Calculated properties

O adatom on clean Pt(111) (adsorbate surface density 0.94 × 10¹⁸ m⁻²) was studied in r²SCAN+rVV10 (remark: the program warned about an electronic state), where its shortest bond from adsorbate O to surface Pt equals 2.02 angstrom.